{"formula": "Al1 Ba1 Ga1 Ir2", "sg": "P4/nmm", "xc": "hybrid DFT (HSE06)", "calculated band gap Eg [eV]": 0.00}
{"formula": "Li4RhH5", "sg": "I4/m", "case": "face: (0 0 1)", "xc": "r2SCAN+rVV10", "weighted surface energy of the Wulff shape [J/m2]": 0.63, "percentage area of the main crystallographic form in the equilibrium habit [%]": 56, "flatness of the Wulff polyhedron": 1.23, "elongation of the equilibrium crystal habit": 1, "degree of sphericity of the equilibrium crystal habit": 0.92, "E_f of a 5 nm nanoparticle [eV per atom]": -0.413}
{"formula": "alpha-alumina", "xc": "DFT (r2SCAN)", "low-frequency dielectric constant": 9.9, "observed": "static permittivity = 9.4 (alumina substrate ceramic)"}
{"formula": "B12 Ta2 V3", "sg": "C2/m", "xc": "DFT (r2SCAN)", "heat of formation [eV per atom]": -0.63}
{"formula": "ThPd8", "sg": "I4/mmm", "case": "(101) surface", "xc": "RPA, on RPBE's structures", "RPA adsorption energy of CO [eV]": -1.37}
{"formula": "Al1 Ba1 Li1 Mg1 N4 Si1", "sg": "P42", "xc": "r2SCAN+rVV10", "calculated band gap Eg [eV]": 2.11}
{"formula": "SrZnO2", "sg": "Pnma", "xc": "DD-RSH-CAM with spin-orbit coupling", "calculated difference between the lowest direct and fundamental band gaps (E_dir − Eg) in DD-RSH-CAM [eV]": 0.00}
{"formula": "Mg1 N1 Na3 O6 P2", "sg": "P21", "case": "without spin polarization", "xc": "r2SCAN+rVV10", "D_calc [g/cc]": 2.84, "cohesive energy of the solid [eV per atom]": 4.96}
{"formula": "Mg3 O6 W1", "sg": "P21/c", "xc": "r2SCANh", "calculated minimum direct band gap [eV]": 4.53, "calculated E_gap with SO coupling [eV]": 4.43, "D_calc [g/cc]": 5.79, "formation energy with respect to competing phases [meV/atom]": 65}
{"formula": "Ag3 Au2 Zn2", "sg": "R-3m", "case": "(10-14) surface", "xc": "DFT (r2SCAN)", "E_vac − EF [eV]": 4.59}
{"formula": "In2 Mg1 P4 Si1", "sg": "I-42m", "xc": "r2SCAN+rVV10", "heat of formation [eV per atom]": -0.43}
{"formula": "Al3 As3 Be2 Te2", "sg": "Imm2", "xc": "DFT (r2SCAN)", "modulus of rigidity (G) [GPa]": 43, "tensile modulus [GPa]": 106}
{"formula": "Al3 Co4 Fe1", "sg": "Im-3m", "xc": "DFT (r2SCAN)", "D_calc [g/cc]": 6.85, "cohesive energy of the solid [eV per atom]": 4.72, "electronic DOS g(EF) [per eV per atom]": 0.368}
{"formula": "Sb4Te3Se3", "sg": "Cm", "case": "(100) surface", "xc": "r2SCAN+rVV10", "surface formation energy [J/m2]": 0.16}
{"formula": "CaCuAl", "sg": "Pbcm", "xc": "DFT (r2SCAN)", "γ (most stable face and termination) [J/m2]": 0.50, "work function of the most stable termination of the lowest-energy surface [eV]": 2.81}
{"formula": "Fe6 Ge2 P1", "sg": "P-62m", "case": "(20-21) surface", "xc": "DFT (r2SCAN)", "surface formation energy [J/m2]": 1.38}
{"formula": "B3 Ge1 Na1", "sg": "Amm2", "xc": "DD-r2SCANH with spin-orbit coupling", "difference between the lowest direct and fundamental band gaps (E_dir − Eg) in DD-r2SCANH [eV]": 0.00}
{"formula": "B4 Bi2 Na1 Ta11", "sg": "Pmmm", "xc": "DFT (r2SCAN)", "modulus of rigidity (G) [GPa]": 57, "tensile modulus [GPa]": 148}
{"formula": "CuCrO4", "sg": "P-1", "xc": "r2SCAN+U+rVV10", "D_calc [g/cc]": 4.24, "formation energy with respect to competing phases [meV/atom]": -18}
{"formula": "Al1 Fe1 Na2 O4", "sg": "Pc", "case": "(1 0 1) surface", "xc": "r2SCAN+U", "remark": "may be polar", "surface formation energy [J/m2]": 1.26}
{"formula": "Br1 Ca8 H2 I1 Sb4", "sg": "I422", "xc": "DFT (r2SCAN)", "heat of formation [eV per atom]": -1.02}
{"formula": "Ge5 Li2 Zn1", "sg": "I-42d", "xc": "hybrid DFT (HSE06)", "calculated band gap Eg [eV]": 0.58}
{"formula": "Ni1 Zr3", "sg": "Cmcm", "xc": "DFT (r2SCAN)", "bulk modulus [GPa]": 107}
{"formula": "gahnite (zinc aluminate)", "case": "F_{i}", "xc": "r2SCAN, against HSE06's band edges", "donor ionization energy [eV]": 3.50, "acceptor ionisation energy (EA − EV) [eV]": 2.48, "deepest defect level measured from the nearest band edge [eV]": 2.48}